First-principles data

GGA-PBEsol predicts that InGaPBi in Cm has a heat of formation of -0.05 eV per atom.

GGA-PBE gives SrCoPt3As6 in C2/c a heat of formation of -0.58 eV per atom.